amorphous InGaZnO4 generated with a cooling rate of 3 K/ps, Ga atom (bonded to 4 O; 3.33 Å from the defect) at an O vacancy holding two H (charge +2; as one H on metal and a hydroxyl; the missing O was bonded to 2 In and 1 Ga; nearest metals Ga at 1.9 Å, In at 2.0 Å, In at 2.3 Å, Ga at 3.3 Å and Zn at 3.6 Å) by r²SCAN (remark: such values missed their lab check; a learned potential made the glass) → quadrupole coupling C_Q of ⁷¹Ga -13.6 MHz, field-gradient asymmetry η 0.44
a-Ga2O3, Ga atom (bonded to 4 O; 3.48 Å from the defect) at interstitial H (charge -1; as H on metal; nearest metals Ga at 1.6 Å, Ga at 1.7 Å, Ga at 2.5 Å, Ga at 2.6 Å and Ga at 3.2 Å) by LAK on r²SCAN geometries (remark: such values missed their lab check; a learned potential made the glass; usually not the lowest form at this charge; the sign means little, as η is near 1) → quadrupole coupling C_Q of ⁷¹Ga -10.0 MHz